{"compound": "Fr3KBr4", "space_group": "Cmmm", "method": "GGA-PBEsol", "volume [Å3/atom]": 45.9}
{"compound": "LaZn5Ga7", "space_group": "No. 5", "system": "neutral vacant Zn site (VZn) (next to 6 Ga and 4 Zn), calculated in a cell of 26 atoms", "method": "vdW-DF2", "density of states within about 0.4 eV of the Fermi energy [states/eV per atom]": 0.369}
{"compound": "Fr2PtH4", "space_group": "I4/mmm", "system": "neutral Pt vacancy, 28-atom cell, from the pure elements", "method": "HSE06", "remark": "doubtful: it includes the strain energy of another functional's geometry", "formation enthalpy [eV]": 5.42}
{"compound": "YClBr2", "space_group": "C2/m", "system": "sheet, 1 layer", "method": "rVV10", "electron affinity χ [eV]": 3.61}
{"compound": "Ru2B3", "space_group": "No. 194", "system": "Pd substitutional on Ru (PdRu), substituted fraction x = 1/16", "method": "r²SCAN", "lattice constant a [Å]": 2.923, "c [Å]": 12.73, "avg. dopant–NN distance (7 neighbors) [Å]": 2.230, "relative variation of the volume per atom [%]": 0.717}
{"compound": "ilmenite-type ZnGeO3", "space_group": "No. 148", "system": "Fe substitutional on Ge (FeGe), substituted fraction x = 1/8", "method": "rSCAN", "remark": "doubtful: it includes the strain energy of another functional's geometry", "substitution energy E_sub [eV]": 1.82}
{"compound": "YNiF5(1 1 0) surface", "space_group": "No. 15", "system": "film thickness 10.1 Å", "method": "LDA+U", "remark": "not the ground state", "magnetic moment [μB per atom]": 0.29}
{"compound": "Ti4Al(1 0 0) surface", "space_group": "No. 74", "system": "film thickness 4.4 Å", "method": "rev-vdW-DF2", "electron work function [eV]": 4.04}
{"compound": "Pd5ZnP", "space_group": "No. 123", "system": "Cl substitutional on P (ClP), substituted fraction x = 1/4", "method": "HSE06", "substitution energy E_sub [eV]": 3.32}
{"compound": "Sc2O(11-20) surface", "space_group": "No. 164", "system": "film thickness 4.8 Å", "method": "GGA-PBEsol", "electron work function [eV]": 3.00}
{"compound": "V8O19N", "space_group": "No. 1", "method": "OFR2", "largest local spin magnetic moment μ_spin [Bohr magnetons]": 0.564}
{"compound": "NaReF6", "space_group": "No. 225", "method": "r2SCAN+D3(BJ)-ATM", "remark": "doubtful: it includes the strain energy of another functional's geometry", "E_f [eV/atom]": -2.56}